At the DFT (r2SCAN) level, a (001) slab of AlBa2Ga3Ni2 (Cm, monoclinic) (ISPIN = 1) shows a surface energy per unit area of 0.89 J m⁻².